Computed values

formula & space group & case & functional & remark & result \\
\hline
Si₂N₂O in the amorphous state & - & reaction Si-N + CH3OH → Si-OCH3 + H-N of one molecule with one Si-N bond, in the product, attacked Si[1O, 3N] on a representative 1.75 Å bond, leaving N[3Si] at 87° and 134° to the bond & r2SCAN+rVV10 & a learned potential made the glass; other bonds change too; the attacked bond doesn't fully break & Bader charge on Si at the site of attack 3.15 e; partial charge (Bader) on the leaving N -1.97 e; partial charge (Bader) on the molecule's O -1.37 e; net atomic charge of the transferred H from Bader analysis 0.47 e \\
bare C54-TiSi2(001) & - & surface Ti atom (bonded to 7 Si, and to O and C of the adsorbate; level with the adsorbate-free surface's top heavy atom) beside reacted Mo(CO)6 (split into C6MoO5 (on Si and Ti) and O (on Si and Ti)), coverage 0.64 per nm² & RPBE ΔSCF on r2SCAN+rVV10 geometries & its lab check passed, but had no case like this; the thin slab distorts; the surface is metastable, as it has a lower form; its calibration, in a metal, may not carry over; other products may be lower & Ti 2p3/2 core-level binding energy relative to EF (calibrated against one experimental peak) 454.02 eV \\
TiO₂ in the rutile structure with B on 1 of the Ti sites and H on 1 of the interstitial sites in 16 formula units & - & relaxed to zero stress, lowest-energy configuration sampled, SG P1 & r2SCAN+rVV10 & not checked against measurements; the rutile cell can't hold a distortion that may lower it & O character of the VBM 0.97; Ti-projected weight of the conduction band edge 0.95; O-projected weight of the conduction band edge 0.05 \\
niobium disilicide & #180 & Li atom occupying a Nb lattice site (LiNb) & r²SCAN & - & q_Bader(Li) 0.85 e; Li site moment, m(Li) 0 Bohr magnetons; trace of the relaxation volume tensor -0.9 Å3; shortest Li-Si interatomic distance 2.57 Å; shortest Li-Nb interatomic distance 3.26 Å \\
gas-phase dissociation HfCl3(hmds)⁻ → HfCl2(hmds)⁻ + Cl & - & hmds: bis(trimethylsilyl)amido & ωB97M-V//ωB97X-D3(BJ) & not checked against measurements & dissociation energy at 0 K 5.13 eV \\
one lead atom on an unsupported 1H-WS₂ monolayer with two neighbouring sulfur vacancies on the upper side & - & - & HSE06+rVV10 on r2SCAN+rVV10 geometries & the same calculation in r2SCAN+rVV10 missed its lab check & E_bind at the most favourable binding site, free-atom reference, positive when bound 3.32 eV; saddle-point energy for permeation relative to the free atom 3.72 eV; relative energy of the deepest site (zero: adatom on pristine sheet) -2.38 eV; energy at the through-sheet saddle point with respect to an adatom on the defect-free sheet 4.66 eV \\
MoO₂(C₆H₄O₂)(C₆H₅O₂)(H₂O)⁻ (aq) & - & octahedral, singlet, ligand bound by 3 phenolic O, protonated at phenolic O; ligand, in any protonation state: catecholate & ωB97M-V/SMD//B3LYP-D4 with 12 explicit outer waters & - & net IAO charge on the outer-sphere waters -0.17 e \\
an O vacancy with added 2 H near the interface of amorphous HfO2 on amorphous SiO2 (model 2) & - & 0.3 Å into the amorphous HfO2 from interface 1 & HSE & one site in one model; the passivant doesn't stay bonded at the defect; includes a wider rearrangement of the stack; an unsure charge correction; its depth differs with its charge; this method missed its lab check & defect level (+4/+2) above EV of a-HfO₂ 2.77 eV \\
reaction Mo((CH3)3CN)2Cl2* → Mo((CH3)3CN)2Cl* + Cl* on Mo(110) precovered with 5.7 CH3 per nm² & - & lateral cell area: 1.75 nm² & r2SCAN+rVV10//rev-vdW-DF2 & the same calculation in rev-vdW-DF2 missed its lab check on clean surfaces' barriers; the saddle has no imaginary mode on a rigid slab; the clean surface's value is doubtful & transition-state energy relative to that on the clean surface, both referenced to the gas phase 3.37 eV \\
gallium nitride & - & In atom occupying a Ga lattice site adjacent to a Ga vacancy (InGa–VGa), charge -2, spin 1/2, about Cs symmetry, nucleus: N with 3 Ga at 1.85 to 1.86 Å, 3.41 Å from the atom with the most spin, mean of 2 alike & HSE & - & smallest-magnitude principal value of the ¹⁴N hyperfine tensor 1.83 MHz; ¹⁴N principal hyperfine coupling constant (middle by magnitude) 1.84 MHz; ¹⁴N HFC tensor principal value of greatest magnitude 7.00 MHz; core polarisation term of the ¹⁴N isotropic HFCC -1.64 MHz \\
gallium arsenide & - & interstitial Fe (Feᵢ), spin state with total moment 4 μB for defect charge +2 and 3 μB for defect charge +1, metastable form of the defect at charge +1 & HSE & such values missed their lab check & E(q = +2, Req of q = +1) − E(q = +2, Req of q = +2) 0.15 eV; Huang–Rhys factor in charge state +2, starting from the geometry of charge state +1 8.9; effective vibrational quantum ħΩ at charge +2 along the generalized coordinate Q between charge states +2 and +1 16 meV; E(q = +1, Req of q = +2) − E(q = +1, Req of q = +1) 0.15 eV; Huang–Rhys factor in charge state +1, starting from the geometry of charge state +2 8.6; effective vibrational quantum ħΩ at charge +1 along the generalized coordinate Q between charge states +2 and +1 16 meV \\
In at the coincidence interface of Cu(111) with N-terminated wurtzite AlN(000-1) & - & one solute atom per 0.72 nm², matched at 13:9 surface cells, rotated by 13.9°, AlN strained by -2.2% and -2.2% & RPBE & the same calculation in r2SCAN missed its lab check; an idealized interface, with no sites tried inside the AlN; the cell's two interfaces act on each other across the thin layer; the fracture surfaces are metastable; the conductor would break within itself first; includes a transfer of charge that parted faces wouldn't have & change in ideal work of separation per segregant atom, Rice-Wang thermodynamic model, segregant on the AlN fracture surface (negative if embrittling) -1.58 eV \\
ordered Hf₀.₅Zr₀.₅O₂ & #7 & Cr atom occupying a Hf lattice site (CrHf), polar orthorhombic phase, Hf and Zr in alternate (001) planes, charge +1, spin 1/2, about C1 symmetry, nucleus: Zr with 7 O at 2.03 to 2.30 Å, 3.33 Å from the atom with the most spin & r2SCAN on HSE06 geometries & hardly checked against measurements for such a metal; may be spin-contaminated; the isotropic part lacks core polarization; in a test radical the isotropic part was over 25% off the all-electron value & ⁹¹Zr dipolar hyperfine term T (A∥ = a_iso + 2T) -1.32 MHz \\
TS1 for aqueous H₂O₂ oxidation of the Si-Si bond in the silicon cluster Si(SiH₃)(OH)₂-SiH₃ & - & 6 further explicit waters, etchant at 1 mol/L, multistep oxidation; at this point: Si-O forms and H transfer & B3LYP-D4/C-PCM & - & Si-Si bond distance (bond to the leaving group) 2.363 Å; imag. freq. (abs. value) 468 cm-1; forming Si–O bond distance 2.042 Å; attack angle relative to the bond to the leaving group 86 ° \\
hexagonal La2O3 & P-3m1 & Sc on La's site, net spin 1 μB at charge +1 and 0 μB at charge 0 & r²SCAN & one charge would lose its carrier to a band; such values missed their lab check & effective vibrational quantum ħΩ at charge +1 along the generalized coordinate Q between charge states +1 and 0 14 meV; E(q = 0, Req of q = +1) − E(q = 0, Req of q = 0) 0.69 eV; Huang–Rhys factor in charge state 0, starting from the geometry of charge state +1 20; effective vibrational quantum ħΩ at charge 0 along the generalized coordinate Q between charge states +1 and 0 25 meV; 0 K emission peak width (FWHM) for capture of a CBM electron by the +1 charge state 0.44 eV \\
interstitial H near the interface of pseudomorphic Al0.5Ga0.5N on GaN(0001) & - & 2.6 Å into the Al0.5Ga0.5N from interface 2, the N face, (000-1), of GaN against Al0.5Ga0.5N, bonded to 1 Ga + 1 N at charge +1, bonded to 1 Al + 2 Ga at charge -1 & r²SCAN & one site in one model; a metastable level in HSE06; the same calculation in HSE06 missed its lab check & trap energy ET − EV for the 0/-1 transition, with respect to the GaN valence band 1.27 eV \\
(0001) surface of α-Al₂O₃, hydroxylated with 15.3 bridging OH per nm² & - & reaction O-H* + O-Al(OH)2* → (O)2Al(OH)* + H2O (condensation; following O-H* + AlMe3 → O-AlMe2* + CH4 and then O-AlMe2* + H2O → O-AlMe(OH)* + CH4 and then O-AlMe(OH)* + H2O → O-Al(OH)2* + CH4; the grafted Al is bonded to one O and one OH of the surface), lateral cell size 1.37 nm² & RPBE//r2SCAN+rVV10 & not checked against measurements & reaction energy ΔE with the products at infinite separation 0.39 eV; ΔEr (to separated products, best site found) -0.10 eV; energy change to the adsorbed products, before desorption 0.36 eV; desorption energy of the gas-phase product 0.03 eV \\
gaseous SnMe(OH) & - & name: hydroxo(methyl)tin & G0W0@ωB97X-D3(BJ)//ωB97X-D3(BJ) & not checked against measurements & IE of occupied level 2, numbered from the top with degenerate levels merged 11.2 eV; IE of occupied level 3, numbered from the top with degenerate levels merged 11.4 eV; IE of occupied level 4, numbered from the top with degenerate levels merged 13.6 eV; IE of occupied level 5, numbered from the top with degenerate levels merged 13.9 eV; IE of occupied level 6, numbered from the top with degenerate levels merged 14.0 eV; IE of occupied level 7, numbered from the top with degenerate levels merged 16.4 eV \\
AuSn & #194 & decohesion between adjacent (0001) planes, isostructural with NiAs, split between atomic planes initially 1.40 Å apart, exposing Sn on one face and Au on the opposite face & PBEsol on rescaled r2SCAN geometries & not checked against measurements; the clean faces are a reconstruction, which may need heat to form & relaxed work of separation W_sep in the 1×1 surface cell (both surfaces combined) 1.465 J/m² \\
tetragonal P42/nmc Hf₀.₅Zr₀.₅O₂ co-doped with Gd on 12.5% of cation sites and F on 6.25% of anion sites & - & fully relaxed Hf₁₄Zr₁₄Gd₄O₆₀F₄ supercell, one special quasi-random structure & r²SCAN & the same calculation in r2SCAN+rVV10 missed its lab check & energy relative to the polar orthorhombic Pca2_1 phase 33.6 meV per formula unit \\
monoclinic hafnium oxide & - & Nb atom occupying a Hf lattice site adjacent to interstitial H (Nb_Hf–Hᵢ), charge +1, spin 1/2, about C1 symmetry, nucleus: O with 1 H at 1.91 Å, 1 Nb at 2.05 Å and 2 Hf at 2.08 to 2.14 Å, 2.05 Å from the atom with the most spin & HSE & - & ¹⁷O A-tensor eigenvalue of smallest magnitude 5.57 MHz; oxygen-17 hyperfine interaction tensor eigenvalue with the middle absolute value -6.58 MHz; ¹⁷O HFC principal value Aii (greatest in magnitude) 7.25 MHz; A_iso^core(¹⁷O) 1.63 MHz \\
TiN(111) with a full layer of NH in place of the next N layer & - & band of the bend of NH bonded to three Ti (mixed with the symmetric Ti-N stretch of NH bonded to three Ti; Ti-N stretch of NH bonded to three Ti; the 2nd highest in wavenumber of 3 such; 10 modes per cell), A_cell = 0.9 nm² & rev-vdW-DF2 & such values missed their lab check in r2SCAN+rVV10; an idealized termination; less sure, as it couples to atoms that were held & ω_harm (intensity-weighted mean) 625 cm-1 \\
a single Sn adatom on Pd(111) & - & - & GGA-PBEsol & the same calculation in r2SCAN+rVV10 missed its lab check on metal adatoms & adatom adsorption energy, E_ads = E(slab+atom) − E(slab) − E(atom) -5.320 eV \\
orthorhombic strontium bismuth tantalate & #36 & B atom occupying a Ta lattice site (BTa) & HSE & the host's gap is unsure & (+4/+3) transition level above the valence band 0.41 eV; (+4/+3) transition level below the conduction band 3.34 eV; (+3/+2) triple donor level above the valence band 0.92 eV; (+3/+2) triple donor level below the conduction band 2.84 eV; (+2/+1) double donor level above the valence band 1.25 eV; (+2/+1) double donor level below the conduction band 2.51 eV \\
Pb2ZrTiO6 & R3m & Ni on Zr's site, with the pure elements as reservoirs & rev-vdW-DF2 with HSE06 band edges & not checked against measurements & defect formation energy at mid-gap 7.44 eV; stable charge state q at midgap EF -2 e \\
aqueous cleavage of the Ge-O bond of Ge(GeH3)(OH)2-OGeH3 (a cluster model of germanium's native oxide) by F⁻ & - & associative pathway, 3 additional explicit waters, etchant concentration 1 mol/L & ωB97M-V/SMD//B3LYP-D4 & this method missed its lab check & gas-phase electronic energy term in the Gibbs free energy barrier ΔG‡ at 25 °C -97.0 kJ/mol; implicit solvation term in ΔG‡ (25 °C) 93.8 kJ/mol; ZPE part of the Gibbs barrier (25 °C) 13.3 kJ/mol; thermal contribution to the activation enthalpy (excluding zero-point energy) at 25 °C -6.9 kJ/mol; −TΔS‡ at 25 °C 73.6 kJ/mol \\
amorphous In-Ga-Zn oxide (In:Ga:Zn = 1:4:1) & - & O atom (bonded to 2 In and 1 Ga at 1.83 to 2.11 Å), defect-free, quenched sample 6 & r2SCAN with semicore states & such values missed their lab check; a learned potential made the glass & C_Q(¹⁷O) 4.69 MHz \\
cyclo[C(CH₃)(NCH₃)N(CH₃)SiH] adsorbed on Ni/Si-terminated NiSi(010) (axes b < a < c) & - & - & RPBE//rev-vdW-DF2 & the same calculation in rev-vdW-DF2 missed its lab check; some starts fell apart, so it may be short-lived & formation energy ΔEf with respect to gaseous CH₄, NH₃, SiH₄ and H₂ 5.14 eV \\
entrance-channel complex of the gas-phase AlH(CH₃)(OH) + H₂O → AlH(OH)₂ + CH₄ protolysis & - & in the singlet electronic state & r2SCAN-D4//ωB97X-D3(BJ) & not checked against measurements & 298 K enthalpy referenced to the isolated reactants -78.4 kJ/mol \\
the aqueous cleavage of the Si-Si bond of Si(SiH3)F2-SiH3 (a cluster model of silicon) by OH⁻ & - & 1 further explicit water, etchant at 1 mol/L, associative path & DLPNO-CCSD(T)/CBS//B3LYP-D4 plus ωB97M-V/SMD solvation & this method missed its lab check; no saddle was found, so a constrained structure stands in for it; in ωB97M-V/SMD it lies below a neighboring minimum, so is no barrier from that side; with so few waters the separated reactants lie too high, so the etchant seems too reactive & ΔG‡(TS1) vs. separated reactants (Si–O formation + H transfer, 25 °C) 29.6 kJ/mol \\
gaseous MoO2FCl & - & name: chlorofluorodioxomolybdenum & binary-encounter-Bethe (BEB) theory on G0W0 levels//ωB97X-D3(BJ) & not checked against measurements & peak total electron-impact ionisation cross-section 11.0 Å²; electron energy E_max at peak ionization cross section 93 eV \\
otherwise unpassivated Ge(001)-(2×1) & - & reaction AlCl2* → AlCl* + Cl* (decomposition of an adsorbed fragment; the group's Cl moves to a surface Ge atom that is bonded to its site, and its Al atom bonds to a surface Ge atom that is two bonds from its site) at neighbouring atoms of two dimers in one row (Ge-AlCl2 and Ge-Cl), lateral cell area of 2.56 nm² & r2SCAN+rVV10 & this method missed its lab check on barriers; a higher saddle may lie on the way; a state with two lone dangling bonds may have a lower, spin-polarized form; the surface rearranged as it relaxed & energy barrier 1.15 eV; backward reaction barrier 0.24 eV \\